Simulation summary

dangling-bond center on nitrogen bonded to two silicon atoms in the interfacial region of SiO2 on Si3N4, 5.1 Å into the a-Si3N4 from interface 1 / r2SCAN (remark: one site in one model; shallow levels aren't counted) / thermodynamically stable charge state with EF at the valence band maximum of amorphous Si3N4: 0.00 e / equilibrium defect charge in the n-type limit, EF = EC of amorphous Si3N4: -3 e